Calculated properties

Mo3Al [Pm-3n, no. 223], substitutional Nb on the Mo site (Nb_{Mo}), Δμ_i ≤ 0 and vacancy E_f ≥ 0 as the only bounds on the rich limits, no limits from other compounds by DFT-r2SCAN (remark: not checked against measurements) → solution energy of Nb under Mo-rich conditions, relative to bulk Nb -0.19 eV, solution energy of Nb under Al-rich conditions, relative to bulk Nb -0.53 eV
an extra Fe atom in fluorosilicate glass (SiOF) with 7% F, charge +1, Fermi level at mid-gap, mean over cells' lowest sites by DD-PBE0 on r²SCAN geometries (remark: not checked against measurements; the glass is a bond-switching model) → solution energy relative to a free Fe atom -1.45 eV
MoN [Pnma, no. 62], substitutional Ir on the Mo site (Ir_{Mo}), Δμ_i ≤ 0 and vacancy E_f ≥ 0 as the only bounds on the rich limits, no limits from other compounds by RPBE on r²SCAN geometries (remark: not checked against measurements; the perfect host can distort, which makes this less sure) → solution energy of Ir under Mo-rich conditions, relative to bulk Ir 3.19 eV, solution energy of Ir under N-rich conditions, relative to bulk Ir 2.75 eV
Ta5N6 [P63/mcm], interstitial Ag by optB86b-vdW on r²SCAN geometries (remark: not checked against measurements) → E_sol(Ag) vs. bulk Ag 4.45 eV
NiSi2 [Fm-3m, no. 225], F interstitial (F_{i}), ground-state configuration, F adjacent to 8 Si and 6 Ni, F2 gas as the F reservoir by DFT-r2SCAN (remark: not checked against measurements) → solution energy without ZPE correction -0.30 eV, heat of solution with zero-point correction -0.29 eV
MoC [P-6m2], Rh on C's site, rich limits set by the pure elements or spontaneous vacancies, ignoring other compounds by DFT-r2SCAN (remark: not checked against measurements) → solution energy of Rh under Mo-rich conditions, relative to bulk Rh 5.95 eV, solution energy of Rh under C-rich conditions, relative to bulk Rh 6.38 eV
Ti2AlC [P63/mmc, no. 194], substitutional La on the Ti site (La_{Ti}) by PBEsol on r²SCAN geometries (remark: not checked against measurements) → defect formation energy of dissolved La, chemical potentials fixed by bulk La and bulk Ti 2.98 eV
PtAl2 [Fm-3m], Sc on Pt's site by DFT-r2SCAN (remark: not checked against measurements) → defect formation energy of dissolved Sc, chemical potentials fixed by bulk Sc and bulk Pt 4.26 eV
TiSi [Pnma, no. 62], substitutional Sc on the Ti site (Sc_{Ti}) by DFT-r2SCAN (remark: not checked against measurements) → defect formation energy of dissolved Sc, chemical potentials fixed by bulk Sc and bulk Ti 0.21 eV
TaN [P-6m2, no. 187], substitutional Be on the Ta site (Be_{Ta}) by PBEsol on r²SCAN geometries (remark: not checked against measurements) → defect formation energy of dissolved Be, chemical potentials fixed by bulk Be and bulk Ta 3.47 eV
NbN [P-6m2], interstitial Cl, most stable site, Cl takes a site of N and pushes that atom out, Cl next to 6 Nb and 9 N, host N displaced off the lattice sites, Cl taken from Cl2 gas by DFT-r2SCAN (remark: not checked against measurements; the small cell strains the interstitial, raising its energy) → solution energy without ZPE correction 8.06 eV, heat of solution with zero-point correction 8.11 eV
an extra La atom in amorphous La2Si2O7, charge +2, Fermi level at mid-gap, mean over cells' lowest sites by PBEsol on r²SCAN geometries (remark: not checked against measurements; a learned potential made the glass; charge or spin leaves the guest in some cells) → solution energy with bulk lanthanum as the reference state -2.84 eV, solution energy relative to a free La atom -7.58 eV